Simulation summary

- SrRuGe (P4/nmm): r²SCAN+rVV10 C_abs/V of a small sphere in water (400–700 nm) 17 μm²/μm³, C_abs/V of a small sphere in water (700–1350 nm) 6.1 μm²/μm³
- strontium magnesium iridium boride (SrMg2Ir2B) (P4/mmm, no. 123): r²SCAN C_abs/V of a small sphere in water (400–700 nm) 16 μm²/μm³, C_abs/V of a small sphere in water (700–1350 nm) 9.5 μm²/μm³
- Ta3Nb4In (P4/mmm): r²SCAN C_abs/V of a small sphere in water (400–700 nm) 14 μm²/μm³, C_abs/V of a small sphere in water (700–1350 nm) 3.9 μm²/μm³
- Ni2PtZn intermetallic (I-4m2, no. 119): r²SCAN C_abs/V of a small sphere in water (400–700 nm) 16 μm²/μm³, C_abs/V of a small sphere in water (700–1350 nm) 4.1 μm²/μm³
- ScCu2Zn9 (I41/amd): r²SCAN C_abs/V of a small sphere in water (400–700 nm) 10 μm²/μm³, C_abs/V of a small sphere in water (700–1350 nm) 4.1 μm²/μm³
- Mg6Rh5In (Immm): r²SCAN C_abs/V of a small sphere in water (400–700 nm) 24 μm²/μm³, C_abs/V of a small sphere in water (700–1350 nm) 4.5 μm²/μm³
- HfPt2Ag intermetallic (P4/mmm, no. 123): r²SCAN C_abs/V of a small sphere in water (400–700 nm) 11 μm²/μm³, C_abs/V of a small sphere in water (700–1350 nm) 6.9 μm²/μm³
- ordered CaSn0.5Ge0.5 (P2_1/m, no. 11): r²SCAN C_abs/V of a small sphere in water (400–700 nm) 9.8 μm²/μm³, C_abs/V of a small sphere in water (700–1350 nm) 4.6 μm²/μm³
- HfCo2SiB (I4mm, no. 107): r²SCAN C_abs/V of a small sphere in water (400–700 nm) 17 μm²/μm³, C_abs/V of a small sphere in water (700–1350 nm) 5.0 μm²/μm³
- pyrite-type palladium pernitride: r²SCAN C_abs/V of a small sphere in water (400–700 nm) 19 μm²/μm³, C_abs/V of a small sphere in water (700–1350 nm) 3.5 μm²/μm³
- Sr7Nb6O21 (R-3): r²SCAN C_abs/V of a small sphere in water (400–700 nm) 0.38 μm²/μm³, C_abs/V of a small sphere in water (700–1350 nm) 19 μm²/μm³
- silver tin selenide (AgSn2Se4) (I-4, no. 82): r²SCAN+rVV10 C_abs/V of a small sphere in water (400–700 nm) 10 μm²/μm³, C_abs/V of a small sphere in water (700–1350 nm) 3.5 μm²/μm³
- Mg5Zn6Al intermetallic (Immm, no. 71): r²SCAN C_abs/V of a small sphere in water (400–700 nm) 6.1 μm²/μm³, C_abs/V of a small sphere in water (700–1350 nm) 1.1 μm²/μm³
- potassium platinum germanide (KPt5Ge2) (Immm, no. 71): r²SCAN C_abs/V of a small sphere in water (400–700 nm) 16 μm²/μm³, C_abs/V of a small sphere in water (700–1350 nm) 5.1 μm²/μm³
- BaPd2Zn intermetallic (R-3m, no. 166): r²SCAN C_abs/V of a small sphere in water (400–700 nm) 24 μm²/μm³, C_abs/V of a small sphere in water (700–1350 nm) 8.3 μm²/μm³
- BaAu4In2 intermetallic (I4/mcm, no. 140): r²SCAN C_abs/V of a small sphere in water (400–700 nm) 19 μm²/μm³, C_abs/V of a small sphere in water (700–1350 nm) 6.9 μm²/μm³
- Sc2Mg2Cu2AgZn (P-4m2, no. 115): r²SCAN C_abs/V of a small sphere in water (400–700 nm) 27 μm²/μm³, C_abs/V of a small sphere in water (700–1350 nm) 4.9 μm²/μm³
- Y6Bi3Sb2Se (C2/m, no. 12): r²SCAN+rVV10 C_abs/V of a small sphere in water (400–700 nm) 11 μm²/μm³, C_abs/V of a small sphere in water (700–1350 nm) 4.3 μm²/μm³
- Ru2PtGa4 (I4/mmm): r²SCAN C_abs/V of a small sphere in water (400–700 nm) 17 μm²/μm³, C_abs/V of a small sphere in water (700–1350 nm) 5.9 μm²/μm³
- La4Rh3Si (Pmm2): r²SCAN C_abs/V of a small sphere in water (400–700 nm) 14 μm²/μm³, C_abs/V of a small sphere in water (700–1350 nm) 4.5 μm²/μm³
- La2PtAu3Zn4 intermetallic (P-4m2, no. 115): r²SCAN C_abs/V of a small sphere in water (400–700 nm) 26 μm²/μm³, C_abs/V of a small sphere in water (700–1350 nm) 4.3 μm²/μm³
- W2RhPt2 intermetallic (C2/m, no. 12): r²SCAN C_abs/V of a small sphere in water (400–700 nm) 9.6 μm²/μm³, C_abs/V of a small sphere in water (700–1350 nm) 3.2 μm²/μm³
- yttrium platinum antimonide (YPt7Sb2) (I4/mmm, no. 139): r²SCAN C_abs/V of a small sphere in water (400–700 nm) 13 μm²/μm³, C_abs/V of a small sphere in water (700–1350 nm) 4.4 μm²/μm³
- Ba2Pd3As3 (Immm): r²SCAN C_abs/V of a small sphere in water (400–700 nm) 20 μm²/μm³, C_abs/V of a small sphere in water (700–1350 nm) 8.3 μm²/μm³